Computed values

PBEsol+D3(BJ) gives a freestanding sheet of HgNO3I (Pnma, no. 62) (2 monolayers) an ionization potential of 6.45 eV.
DFT-PBEsol predicts that a freestanding sheet of VPtSe4 (remark: doubtful) has a work function of 4.64 eV.
mBEEF predicts that a Bi substitutional on Te in Pb2SnSe2Te (P-3m1, no. 164) (1 of 4 replaced) (remark: doubtful) has a substitution energy of 1.40 eV.
DFT-HSE06 predicts that a neutral missing Al atom in Fe3Al2Si (P6_3/mmc, no. 194) (simulation box of 36 atoms) has a density of states within about 0.4 eV of the Fermi level of 0.292 states/eV per atom, a spin polarisation near the Fermi level of -20.61 %, a net spin moment of the cell of 39.66 μB and a largest spin moment on one atom of 2.555 μB.
HISS gives a (001) slab of Ta6Cr5Mn (Immm, no. 71) (film thickness 6.5 Å) a work function of 4.63 eV.
DFT-HSE06 gives a neutral Sb-on-Sc antisite in SrScSb (I4/mmm, no. 139) (simulation box of 30 atoms) a density of states within about 0.4 eV of the Fermi level of 0.524 states/eV per atom.
HSE06+D3(BJ) gives Hf2TaS4Se2 (C2/m) a theoretical band gap of 0.00 eV.
PET-MAD-S 1.6 (machine-learned potential) gives Pd5Au3 (Cmmm, no. 65) a formation energy of -0.05 eV per atom.
DFT (LDA) gives CsKOs2F12 (R-3m) a net magnetic moment of 0.38 μB per atom.
PET-MAD-S 1.6 (machine-learned potential) gives an Al substitutional on Ge (10-fold site) in LaGe5 (Immm, no. 71) (1 of 20 replaced) a substitution energy of -0.27 eV.
r2SCAN+rVV10 gives a (101) slab of Pd2Al (I4/mmm, no. 139) (film thickness 14.1 Å) a surface energy of 2.10 J/m².
SevenNet-0 (machine-learned potential) predicts that Sn4Ge4SeSTe6 (P-1) (remark: doubtful: the cell and its end members may not have kept one structure) has an energy of mixing from Sn2Ge2SeTe3 and Sn2Ge2STe3 in the C2/m structure of 0.645 meV/atom.